DFT results

gaseous YCp2(SiH3), name: bis(cyclopentadienyl)(silyl)yttrium / ωB97X-D3(BJ) / Hirshfeld atomic charge of Y: 0.56 e / charge on each cyclopentadienyl moiety by Hirshfeld partitioning: -0.10 e / total charge of the silyl moiety in the Hirshfeld scheme: -0.36 e
gaseous Y(OEt)3, name: triethoxoyttrium / ωB97X-D3(BJ) / Hirshfeld atomic charge of Y: 0.97 e / Hirshfeld charge of each OEt ligand: -0.33 e
gaseous Y(NH2)(NMe2)2, name: amidobis(dimethylamido)yttrium / ωB97X-D3(BJ) / Hirshfeld atomic charge of Y: 0.84 e / amido ligand charge (Hirshfeld): -0.31 e / net Hirshfeld charge of each dimethylamido group: -0.26 e